DFT (r2SCAN) run on amorphous phase of InGaZnO₄ (3 K/ps quench), O atom (neighbours Ga at 1.81 Å (which has 4 O), In at 2.05 Å (5 O), In at 2.13 Å (6 O)), sample 7, generated by quenching, no defect introduced (remark: not checked against measurements; a learned potential made the glass) finished: initial-state chemical shift of the O 1s binding energy from its mean in the defect-free film = -0.09 eV
RPBE//rev-vdW-DF2 run on CH₃O on EtCp-precovered Ru(0001) (1.9 EtCp/nm²), in-plane cell area 1.59 nm² (remark: the same calculation in rev-vdW-DF2 missed its lab check on clean surfaces) finished: formation energy referenced to gas-phase CH₄, H₂O and H₂ = 1.48 eV
optB88-vdW//rev-vdW-DF2 run on the reaction SiIN(C(CH3)(NCH3))(CH3)* → SiN(C(CH3)(NCH3))(CH3)* + I* on Si-terminated MnP-type RhSi(011) (axes b < a < c) (remark: not checked against measurements) finished: reaction energy for separately adsorbed reactants and products = -0.04 eV
r2SCAN on r2SCAN+rVV10 geometries run on bare (100) face of TiN, surface N atom (bonded to 5 Ti, and to C of the adsorbate; 0.3 Å above the adsorbate-free surface's top heavy atom) beside intact adsorbed CF3COOH, adsorbed at an areal density of 0.86/nm² (remark: at best metastable, as a reacted form is lower) finished: ground-state QTAIM charge of N = -1.57 e, net Bader charge of the core-ionized nitrogen atom, core-hole charge included = -1.34 e
ωB97X-D3(BJ) run on gas-phase reaction Hf(CH3O)3Cp + Si(OH)(NH2)3 → Hf(OSi(NH2)3)(CH3O)3 + CpH, second reactant: a molecular model of a silanol on nitride; surface modeled: silicon nitride (remark: another of the model's groups binds in the highest saddle, which may lie too low) finished: entropy of activation at 298 K with respect to the free reactants (singlet channel, 1 bar standard state) = -218.5 J/(mol K), ZPVE term in the enthalpy barrier for the singlet channel with respect to infinitely separated reactants = -7.8 kJ/mol
DLPNO-CCSD(T)/CBS//B3LYP-D4 plus ωB97M-V/SMD solvation with no outer waters and a literature proton hydration energy run on reaction [Zn(C₃H₂O₄)(H₂O)₄](aq) ⇌ [Zn(C₃H₂O₄)(OH)(H₂O)₃]⁻(aq) + H⁺(aq), ligand, in any protonation state: malonate (remark: the same calculation in ωB97M-V/SMD missed its lab check; the method's mean absolute error on like measurements is 4.4 log units) finished: pKa (25 °C) = 13.9
rev-vdW-DF2 run on solid Al(C16H27N2)(Me)2 (C16H27N2 has SMILES CC(C)(C)C[N-]c1ccccc1NCC(C)(C)C), molecular crystal, space group P-1, Z = 2 in the primitive cell finished: average aluminum–nitrogen bond length = 1.960 Å, average aluminum–carbon bond length = 1.977 Å, shortest non-bonded C...H distance between molecules = 2.62 Å, shortest H···H contact between neighboring molecules = 2.23 Å, shortest C···C contact between neighboring molecules = 3.61 Å
hybrid DFT (HSE06) run on 4H-carborundum (P6₃mc), H-vacancy pair (Hᵢ–V_Si), 4H, charge state 0, S = 3/2, hexagonal Si site, approximately C_3v symmetry (remark: such values missed their lab check; a state with opposed spins is lower; not HSE06's ground state; not corrected for spin contamination) finished: DSS = 1396 MHz, magnitude of the zero-field splitting parameter E (spin-spin contribution only) = 0.00 MHz
transition-state theory on optB88-vdW//r2SCAN+rVV10 run on amorphous SiO2 with 4.1 OH per nm², reaction [C5H9O2]* + Hf(NMe2)4 → NMe2* + [C5H9O2]Hf(NMe2)3 (Hf(NMe2)4 = tetrakis(dimethylamido)hafnium) at a full inhibitor layer of pivalic acid (bound by tBuCOOH + OH* → C5H9O2* + H2O; 2.8 per nm²), less one molecule per cell,, 1.45 nm² cell, gas at 10 Pa (remark: not checked against measurements; an unconfirmed saddle; one patch of a glass that a learned potential made; the slab has a lower form; with estimated vibrations) finished: common logarithm of the forward reaction rate coefficient (per second, from the adsorbed state) at 250 °C = -3.7
DFT (r2SCAN) run on titanium monosilicide (TiSi) (Pnma), F interstitial defect, most stable position, F coordination: 4 Ti + 4 Si (remark: rough, from a coarse k-mesh) finished: relaxation volume ΔV_rel = 10.1 Å3
B2GP-PLYP-D3(BJ)//ωB97X-D3(BJ) run on electron-capture-induced dissociation of vapor-phase Ag(PF₃) into PF₃ and Ag⁻ (remark: not checked against measurements) finished: reaction threshold energy from thermochemistry at 0 K = -1.05 eV
scalar-relativistic r2SCAN run on single gas-phase pair of neutral Ga and Ge atoms, lowest-energy state found, ratio of the interatomic potential to the unscreened nuclear repulsion (remark: not checked against measurements) finished: interatomic screening function at 2 Å separation = -0.000186, interatomic screening function at 2.2 Å separation = -0.000352
HSE06//r2SCAN+rVV10 run on AlN(10-10), with one NH2 on each top Al and one H on each top N, after adsorbing 4.3 HCl per nm², removal of one surface atom as NH3(g), surface area of 0.93 nm² per cell (remark: not checked against measurements; an upper bound) finished: energy of removal at the most favourable site found, using surface ligands where any are needed = 0.68 eV
hybrid DFT (HSE06) run on H_i close to the Si(001)–Al₂O₃ boundary, 0.2 Å into the Si from interface 2, the lower (001) face of Si against Al2O3, bonded to 1 O at charge +1, bonded to 1 Si at charge -1 (remark: one site in one model; this method missed its lab check) finished: isotropic 29Si hyperfine splitting constant of the atom bearing the most spin density, in the 0 charge state = -188.2 MHz
rev-vdW-DF2 run on Cu_Ru defect 2.2 Å beneath the CsCl-type RuSi(110) surface with mixed Ru/Si termination (remark: this method missed its lab check on pure metals) finished: Cu-for-Ru substitution energy vs. solid copper and ruthenium = 1.60 eV, ΔE_seg (this site minus the equivalent site at 4.2 Å depth) = -0.56 eV
HSE06 on r2SCAN geometries run on a-InGaZnO (In:Ga:Zn = 2:1:1), O atom (bonded to 2 In and 1 Ga at 1.85 to 2.13 Å), sample 2, generated by quenching, no defect introduced (remark: such values missed their lab check; a learned potential made the glass) finished: ¹⁷O NMR quadrupolar coupling parameter C_Q = 3.74 MHz
scalar-relativistic LDA run on single gas-phase pair of neutral C and Na atoms, lowest state found, referenced to the free atoms (remark: not checked against measurements) finished: two-body interaction energy at 0.7 Å separation = 64.25 eV, two-body interaction energy at 0.8 Å separation = 39.64 eV, two-body interaction energy at 0.9 Å separation = 25.62 eV, two-body interaction energy at 1 Å separation = 17.29 eV, two-body interaction energy at 1.1 Å separation = 11.96 eV, two-body interaction energy at 1.2 Å separation = 8.272 eV
r2SCAN on r2SCAN+rVV10 geometries run on pristine α-Al₂O₃(0001), Cl atom (in Cl2HSi; bonded to Si, and to Al of the surface; one of 2 alike) of reacted SiHCl3 (split into Cl2HSi (on Al and O) and Cl (on Al)), adsorbed at an areal density of 0.73/nm² (remark: other products may be lower) finished: ground-state QTAIM charge of Cl = -0.77 e, net Bader charge of the core-ionized chlorine atom, core-hole charge included = -0.02 e, Bader electrons gained by the adsorbate upon core-hole creation (overestimates the charge transfer) = 0.17, spread of the Cl 2p3/2 initial-state shifts across like atoms (highest minus lowest) = 0.21 eV
PBEsol on rescaled r2SCAN geometries run on molybdenum monophosphide (MoP) (P-6m2), free-standing wire, 1.21 nm across and running along [2-1-10],, 26 atoms per unit cell, composition Mo₁₃P₁₃, T = 300 K, transport along the wire axis (remark: not checked against measurements; functionals differ widely on its moments; the k-mesh may miscount a channel) finished: Sharvin conductance at a Fermi-level offset of -0.2 eV = 7.35 G₀, Sharvin conductance at a Fermi-level offset of -0.1 eV = 7.92 G₀, Sharvin conductance at a Fermi-level offset of +0.1 eV = 6.58 G₀, Sharvin conductance at a Fermi-level offset of +0.2 eV = 5.64 G₀
ωB97M-V without VV10//ωB97X-D3(BJ) run on gaseous SeH(SiH3), name: hydrido(silyl)selenium (remark: not checked against measurements) finished: static electronic polarizability (αxx + αyy + αzz)/3 = 8.64 Å3
LAK on r2SCAN geometries run on amorphous In-Ga-Zn oxide (In:Ga:Zn = 5:1:6), O atom (bonded to 2 In and 2 Zn; 2.99 Å from the defect) at an O vacancy holding one H (charge +1; as H on metal; the missing O was bonded to 1 In, 1 Ga and 1 Zn; nearest metals Ga at 1.8 Å, In at 2.0 Å, Zn at 2.8 Å, In at 3.4 Å and Zn at 3.7 Å) (remark: such values missed their lab check; a learned potential made the glass) finished: ¹⁷O NMR quadrupolar coupling parameter C_Q = -2.54 MHz
B2GP-PLYP-D3(BJ)//ωB97X-D3(BJ) run on the gas-phase dissociative electron attachment e⁻ + Se(OMe) → Se⁻ + OCH3 (remark: not checked against measurements) finished: reaction threshold energy from thermochemistry at 0 K = 0.43 eV
RPBE + transition-state theory with r2SCAN vibrations run on niobium disilicide (NbSi₂) (P6₂22), stoichiometric compound (remark: the same calculation in r2SCAN missed its lab check on diffusion in compounds; a lower path may exist) finished: Arrhenius activation energy of the c-axis mass-transport diffusion coefficient of complete formula units (not a tracer coefficient) at 300 °C = 5.64 eV, lg(D∥c/(cm²/s)) for net, non-tracer transport of complete formula units, T = 100 °C = -75.4, lg(D∥c/(cm²/s)) for net, non-tracer transport of complete formula units, T = 300 °C = -48.9, lg(D∥c/(cm²/s)) for net, non-tracer transport of complete formula units, T = 400 °C = -41.5
hybrid DFT (HSE06) run on diamond (carbon), Al at a substitutional site, net magnetization 1 μB (q = 0), 0 μB (q = -1) (remark: such values missed their lab check) finished: free-to-bound emission linewidth at 0 K (electron capture in charge state 0) = 0.41 eV